- AuAlS2 in I-42d: DFT-LDA (remark: without LO-TO splitting) top optical phonon 458 cm⁻¹
- RbAlSi in P-6m2, on the lattice of CsAlSi: r2SCAN meta-GGA (remark: without LO-TO splitting) top optical phonon 438 cm⁻¹
- MgY2Co2 in Immm, at 1.5 GPa: GGA-PBEsol (remark: without LO-TO splitting) top optical phonon 287 cm⁻¹
- AlCuPt2 in P4/mmm, no. 123: HSE06 hybrid DFT (remark: without LO-TO splitting) top optical phonon 245 cm⁻¹